crystal & symmetry & theory & remark & result \\
\hline
Hf4SiC2S & P-6m2 & PET-OMat-S (machine-learned potential) & - & C44 123.8 GPa; ν_H 0.237; v_L (polycrystal) 5.290 km/s; v_t (polycrystal) 3.106 km/s; elastic-constant Debye temperature T_D 412.8 K \\
trigonal Al2Hf4CN & P-3m1 & PET-MAD-S 1.6 (machine-learned potential) & - & C44 122.9 GPa; ν_H 0.177; v_L (polycrystal) 5.356 km/s; v_t (polycrystal) 3.354 km/s; elastic-constant Debye temperature T_D 436.4 K \\
tetragonal intermetallic VCo2Zn & P4/mmm & PET-OMat-S (machine-learned potential) & doubtful: the cell is unstable against strain in DFT & C44 89.37 GPa; ν_H 0.348 \\
hexagonal AgCN & P6mm & optB88-vdW & doubtful: it relaxed to a cell whose proportions differ from the given one's by over 8% & C44 -0.62 GPa \\
Ga7NP3As3 & R3m & GGA-PBEsol & - & C44 41.39 GPa; ν_H 0.279; empirically predicted hardness H_V 6.376 GPa; v_L (polycrystal) 5.312 km/s; v_t (polycrystal) 2.939 km/s; elastic-constant Debye temperature T_D 359.8 K \\
cubic intermetallic MnCo7 & Fm-3m & GGA-PBEsol & - & C44 164.2 GPa; max. atomic spin moment m_s 1.848 Bohr magnetons; ν_H 0.253; v_L (polycrystal) 6.087 km/s; v_t (polycrystal) 3.500 km/s; elastic-constant Debye temperature T_D 530.1 K \\
rhombohedral Ga7P5As2 & R3m & PET-OMat-S (machine-learned potential) & - & C44 40.58 GPa; ν_H 0.234; empirically predicted hardness H_V 6.904 GPa; v_L (polycrystal) 5.505 km/s; v_t (polycrystal) 3.246 km/s; elastic-constant Debye temperature T_D 384.1 K \\
CoNi8 & I4/mmm & EAM (force field) & - & C44 121.9 GPa; ν_H 0.299; v_L (polycrystal) 5.707 km/s; v_t (polycrystal) 3.054 km/s; elastic-constant Debye temperature T_D 457.6 K \\